crystal  symmetry  method  ΔH_mix relative to Sn3Si3N8 (Pm) and Ge3Si3N8 (Pm) [meV atom⁻¹]
Sn2GeSi3N8  Pm  DFT (PBEsol)  16.93